Simulation summary

wolframite-type ScNbO4, ε_biax = -1% in the (001) plane; PBEsol (remark: doubtful); hole mass (harmonic mean over directions) 2.638 m_e
SnWO5 (Pmc21); PBEsol; hole mass (harmonic mean over directions) 4.464 m_e